DFT results

At the ωB97M-V//r2SCAN+rVV10 level, the reaction O-H* + HfCp(NMe2)3 → O-Hf(C5H5)(NMe2)2* + HNMe2 (HfCp(NMe2)3 = (cyclopentadienyl)tris(dimethylamido)hafnium) at a full inhibitor layer of trichloro(propyl)silane (bound by Si(nPr)Cl3 + H* → SiC3H7Cl2* + HCl; 2.5 per nm²) on amorphous HfO₂ with 6.7 OH/nm² (surface cell area 1.19 nm²) (remark: not checked against measurements; one patch of a glass that a learned potential made) shows a ΔE, separated reactants → separated products of 1.12 eV.
According to transition-state theory on optB88-vdW//r2SCAN+rVV10, the reaction Si(nBu)(OH)3 → Si(nBu)(OH)2* + OH* (Si(nBu)(OH)3 = butyltrihydroxysilane) on clean Ru(0001) surface (in-plane cell area 1.01 nm², pressure of the gas 10 Pa) (remark: r2SCAN+rVV10 missed its lab check on sticking probabilities; the product can fall back, so it assumes a further step that takes 1 s) has a log10 of net reaction events per site per second at 150 °C, disregarding competing reactions of 0.6, a log10 of net reaction events per site per second at 250 °C, disregarding competing reactions of -1.4, a log10 of net reaction events per site per second at 350 °C, disregarding competing reactions of -3.8 and a log10 of net reaction events per site per second at 450 °C, disregarding competing reactions of -5.5.
According to PBEsol, a 6-atom Ag nanocluster on the (0001) face of 4H-SiC, with one hydrogen atom bound to each outermost silicon atom (unreacted with the surface) (remark: the same calculation in r2SCAN+rVV10 missed its lab check; a larger cell may hold a lower, longer shape) has an energy of the heaped or upright form less the flat-lying form of -0.08 eV.
At the r2SCAN on HSE06 geometries level, copper substituting for zirconium (CuZr) in m-zirconia (charge -2, spin 1/2, about C1 symmetry, nucleus: Cu with 4 O at 1.91 to 2.10 Å, part of the defect and with the most spin) (remark: not checked against measurements) shows a CQ(⁶³Cu) of 55.3 MHz.
According to HISS, N on O's site in amorphous InGaZnO4 of low density (5.53 g/cm³) (at an O site originally bonded to Ga at 1.90 Å, Zn at 2.02 Å, In at 2.11 Å, Zn at 2.12 Å, Fermi level at the conduction band minimum, against ½N2 and ½O2) (remark: a learned potential made the glass; not checked against measurements, and a related check on crystals missed; a single hole may be bound too weakly; one site in one model) has a formation energy at charge 0 of 5.14 eV.
At the rev-vdW-DF2 level, the band of the bend of OH bonded to two Al (the 2nd highest in wavenumber of 3 such; 2 modes per cell) at the reacting site before the step O-H* + SiMe2(NMe2)2 → O-SiMe2(NMe2)* + HNMe2 on OH-terminated α-Al₂O₃(0001) with 15.3 bridging OH nm⁻² (1.4 nm² surface cell) (remark: such values missed their lab check in r2SCAN+rVV10; less sure, as it couples to atoms that were held) shows an ω_harm (intensity-weighted mean) of 791 cm⁻¹.
At the PBEsol + defect scattering theory level, an oxygen interstitial defect (Oᵢ) in trigonal Pt₂Al₃ [P3̄m1] (remark: not checked against measurements) shows an average residual resistivity per at.% over crystal directions, dilute limit of 27.9 μΩ cm per at.%.
According to LAK on r2SCAN geometries, a Ga atom (bonded to 4 O at 1.85 to 1.90 Å) in amorphous In-Ga-Zn oxide (In:Ga:Zn = 3:2:1) (defect-free, quenched sample 2) (remark: such values missed their lab check; a learned potential made the glass) has a gallium-71 quadrupolar coupling C_Q of 10.7 MHz.
At the r2SCAN level, sulfur substituting for arsenic (SAs) in B3 aluminum arsenide (q = +1) shows an off-centre shift of sulfur relative to the lattice site of 0.00 Å.
At the r2SCAN level, an O atom (bonded to 2 In and 1 Zn; 2.66 Å from the defect) at interstitial H (charge -1; as a hydroxyl; nearest metals In at 2.6 Å, In at 2.6 Å, Zn at 2.7 Å, In at 2.7 Å and Zn at 2.7 Å) in amorphous In-Zn oxide (In:Zn = 1:1) (remark: not checked against measurements; a learned potential made the glass; the structure isn't a minimum in HSE06; it may ionize in a larger cell; metals trap two of the electrons, and in HSE06 such forms are almost never as stable as charge +1; includes a lasting rearrangement of the glass; without the cell's charged background, about 0.2 eV higher per unit of positive charge; with the core hole its sign may differ) shows an initial-state O 1s core-level binding energy shift relative to the O average in the defect-free film of -0.21 eV and an initial-state chemical shift of the O 1s XPS binding energy from the same atom's defect-free value of -0.12 eV.
According to LDA, Si-doped polar orthorhombic Hf₀.₅Zr₀.₅O₂ (Pca2₁) with Si on 6.25% of cation sites (epitaxial constraint: polar phase (001), biaxial strain -2%, orientation of lowest energy for this phase, 1 SQS, Hf₁₅Zr₁₅Si₂O₆₄) (remark: not checked against measurements) has an energy difference from the polar Pca2_1 film, E − E_film(Pca2_1) of -0.9 meV per formula unit.
At the optB88-vdW//rev-vdW-DF2 level, the dissociation of adsorbed HCl into adsorbed Cl and H atoms on the Si-terminated (021) surface of C49-TiSi₂ (lattice constants a < c < b) (remark: not checked against measurements) shows a surface reaction energy ΔE, each adsorbate in its own cell of -1.63 eV.
At the r2SCAN level, an O atom (bonded to 4 Zn; 3.61 Å from the defect) at interstitial H (charge -1; as a hydroxyl; nearest metals Zn at 2.5 Å, Zn at 2.7 Å, Zn at 2.8 Å, Ga at 2.9 Å and Ga at 3.0 Å) in amorphous Ga-Zn oxide (Ga:Zn = 1:2) (remark: such values missed their lab check; a learned potential made the glass; it may ionize in a larger cell; metals trap two of the electrons, and in HSE06 such forms are almost never as stable as charge +1) shows an oxygen-17 quadrupolar coupling C_Q of 1.66 MHz and a quadrupolar asymmetry of 0.83.
According to DD-r2SCAN, the vacancy–vacancy complex (VSi–VSi) in zincblende Si₀.₅Ge₀.₅ (chemically ordered alloy, total spin moment of 1 μ_B in the +1 charge state and 0 μ_B in the 0 charge state) (remark: the same atoms are lower as another defect; it has rearranged away from the named sites; the spin is unsure; may be a broken-symmetry spin state; such values missed their lab check) has an emission FWHM at 0 K for electron capture in charge state +1 of 0.08 eV.
According to transition-state theory on PBE0-D3(BJ), the gas-phase reaction SiCl3(OiPr) → SiHCl3 + Me2CO (remark: not checked against measurements) has a log10 of the HPL rate constant k∞ in s⁻¹ at 200 °C of -17.8, a log10 of the HPL rate constant k∞ in s⁻¹ at 300 °C of -12.3 and a log10 of the HPL rate constant k∞ in s⁻¹ at 400 °C of -8.5.
At the PBEsol on rescaled r2SCAN geometries level, I trapped at a vacancy in Rh [Fm-3m] (remark: not checked against measurements; the small cell strains the interstitial, raising its energy) shows a log₁₀(N_vac/N_host) for a trapped I fraction of 0.5 at T = 100 °C of -116.0, a log₁₀(N_vac/N_host) for a trapped I fraction of 0.5 at T = 400 °C of -64.3 and a log₁₀(N_vac/N_host) for a trapped I fraction of 0.5 at T = 800 °C of -40.2.
According to PBE0-D3(BJ)//ωB97X-D3(BJ), the gas-phase dissociative ionization e⁻ + Rh(allyl)(CO)2 → Rh(allyl)(CO)⁺ + CO + 2 e⁻ (remark: not checked against measurements) has a 0 K thermochemical threshold energy of 9.40 eV.
According to r2SCAN + T-matrix and Boltzmann transport, a substitutional calcium impurity (CaC) in cubic C (carbon) [Fd3̄m] ([defect] = 1×10²⁰ cm⁻³, q = -2, ignoring scattering from mobile carriers) (remark: this method missed its lab check on dopants that give free carriers) has an average defect scattering rate of 4 THz phonons from the force-constant difference alone of 11 ns⁻¹, an average defect scattering rate of 6 THz phonons from the force-constant difference alone of 1100 ns⁻¹, an average defect scattering rate of 8 THz phonons from the force-constant difference alone of 110 ns⁻¹, an average defect scattering rate of 12 THz phonons from the force-constant difference alone of 75 ns⁻¹, an average defect scattering rate of 16 THz phonons from the force-constant difference alone of 160 ns⁻¹ and an average defect scattering rate of 24 THz phonons from the force-constant difference alone of 130 ns⁻¹.
At the r2SCAN level, the (1 1 0) face of cubic TiC (titanium carbide) [Fm3̄m] (C atom 1.37 Å beneath the outermost atom of a slab with a stepped cut, thickness 15.3 Å, in-plane cell 4.33 Å × 6.12 Å) shows a q_Bader of -1.68 e and a shortest C-Ti interatomic distance of 1.984 Å.
At the HISS level, an O vacancy near the interface of amorphous HfO2 on amorphous InGa3Zn2O8 (6.3 Å into the amorphous InGa3Zn2O8 from interface 1) (remark: one site in one model; a metastable level in HSE06; the glass itself may hold the carrier; a nearby site is lower; a lower state of another sort isn't counted; a lower structure may be missing; the same calculation in HSE06 missed its lab check) shows a Fermi level above the amorphous InGa₃Zn₂O₈ VBM at which charge states +2 and +1 have equal formation energy of 3.27 eV.
According to LAK on r2SCAN geometries, an O atom (bonded to 2 In and 1 Ga; 2.63 Å from the defect) at an O vacancy holding one H (charge -1; as H on metal; the missing O was bonded to 3 In and 1 Ga; nearest metals Ga at 1.7 Å, In at 1.8 Å, In at 2.5 Å, Ga at 3.6 Å and Ga at 3.7 Å) in amorphous In-Ga oxide (In:Ga = 1:1) (remark: such values missed their lab check; a learned potential made the glass; metals trap two of the electrons, and in HSE06 such forms are almost never as stable as charge +1) has an oxygen-17 quadrupolar coupling C_Q of 5.19 MHz.
According to HSE06 + Boltzmann transport with a constant relaxation time, orthorhombic Ba₃Al₂Ge₂ [Immm] (r2SCAN-optimized geometry with lattice parameters a < b < c) (remark: the same calculation in r2SCAN missed its lab check on Hall coefficients for a constant mean free path; a component's sign depends on the scattering that is assumed; so anisotropic that a polycrystal's value can lie far from the mean) has an ordinary low-field Hall coefficient RH for B ∥ a at 295 K (negative for electrons) of 42.1 ×10⁻¹⁰ m³/C, a weak-field ordinary Hall coefficient at 295 K with the magnetic field along the b axis of -8.37 ×10⁻¹⁰ m³/C, a RH (ordinary, B → 0, B ∥ c, T = 295 K, negative if electron-like) of 4.77 ×10⁻¹⁰ m³/C and an orientationally averaged weak-field ordinary Hall coefficient at 295 K of 12.8 ×10⁻¹⁰ m³/C.
At the r2SCAN level, the chlorine–lithium complex (ClO–LiGa) in β-gallium oxide [C2/m] (ground-state configuration in each charge state) (remark: not checked against measurements) shows a relaxation volume of the defect with charge -1, electron chemical potential at the VBM of 8.1 Å^3, a relaxation volume at charge -1, Fermi level at the bottom of the conduction band of 0.9 Å^3, a biaxial strain coefficient of the formation energy ((001) plane, tensile strain positive) in charge state -1, Fermi energy at the valence-band maximum of -113 meV/% and a slope of defect formation energy vs. tensile strain, uniaxial stress along [100], charge -1, Fermi level at the valence band edge of -14 meV/%.
At the rev-vdW-DF2 level, the reaction Ta(NH2)F4* → Ta(NH)F4* + H* on N-terminated ε-TaN(10-11) shows a N-H bond length in the transition state (breaking bond) of 1.41 Å, a ν_imag of the transition state (magnitude, slab frozen) of 1608 cm⁻¹, a Bader charge on the adsorbate in the transition state (net) of -0.79 e and a ΔZPE‡ (forward) of -0.17 eV.
At the r2SCAN-D4//ωB97X-D3(BJ) level, the AlCl₃···SiHCl₃ precursor complex on the gas-phase silylation pathway to Al(SiCl₃)Cl₂ + HCl (singlet state) (remark: not checked against measurements) shows an enthalpy at 298 K with respect to the infinitely separated reactants of -34.8 kJ mol⁻¹.
At the r2SCAN+rVV10 level, (Mg, Ti)-codoped w-GaN with Mg on 16.7% and Ti on 16.7% of cation sites ((0001) film, -2% biaxial strain, one Ga₃₂Mg₈Ti₈N₄₈ SQS) (remark: this method missed its lab check) shows a high-frequency dielectric constant perpendicular to the c axis of 5.73 and an ε∞ (E ∥ c) of 6.01.
According to ωB97M-V//ωB97X-D3(BJ), dissociative electron ionisation of an isolated SiBr molecule into Si⁺, neutral Br and 2 outgoing electrons (remark: not checked against measurements) has a 0 K thermochemical threshold energy of 11.62 eV.
According to CCSD(T)//ωB97X-D3(BJ), the gas-phase dissociative ionization e⁻ + AsCl2(SH) → AsCl(SH)⁺ + Cl + 2 e⁻ (remark: not checked against measurements) has a 0 K thermochemical threshold energy of 11.04 eV.
According to r2SCAN + Boltzmann transport with a constant mean free path, Sc4Ir7Ge6 [Im-3m] (r2SCAN structure) (remark: not checked against measurements) has a relative resistivity change in a transverse magnetic field (orbital effect, averaged over three axes, B times mean free path of 100 T nm) of 0.49 %, a relative resistivity change in a transverse magnetic field (orbital effect, averaged over three axes, B times mean free path of 1000 T nm) of 20 %, an ordinary (orbital) longitudinal magnetoresistance averaged over three axes at a field–mean-free-path product of 100 T nm of 0.33 % and an ordinary (orbital) longitudinal magnetoresistance averaged over three axes at a field–mean-free-path product of 1000 T nm of 10 %.
According to r2SCAN+rVV10, the band of the symmetric Si-C stretch of CH3 bonded to Si (one mode per cell) at the reacting site after the step SiMe3(NMe2) → SiMe3* + NMe2* on bare p(2x2) Si(100) slab with buckled Si–Si dimers (1.2 nm² surface cell) (remark: the product may have lower forms) has an average length of the stretching bonds of 1.874 Å, a Cartesian spring constant between the bonded atoms along the internuclear axis of 14.0 eV/Å² and a weight of the assigned motion in the band of 79 %.
According to PBE0-D3(BJ), the gas-phase reaction SnCl3(NMe2) → SnHCl3 + MeN=CH2 (remark: not checked against measurements) has a ΔH^‡(298 K), single step of 239.1 kJ mol⁻¹ and an entropy change from reactants to transition state at 298 K and 1 bar, one step of -1 J/(mol K).
At the PBEsol on rescaled r2SCAN geometries level, a free-standing 1.1 nm thick (100) film of Mo [Im-3m] (7 atomic layers, with 10.1 H atoms/nm² adsorbed in an ordered layer on the top face, 300 K, current along [001]) (remark: not checked against measurements) shows a ballistic conductance normalised to width of 13.6 G₀/nm, a ballistic Landauer conductance per cross-sectional area G/A of 0.962 ×10¹⁵ S/m², a ballistic G/A as a fraction of the bulk value of 0.733 and a conductivity relative to bulk at the same constant relaxation time of 0.402.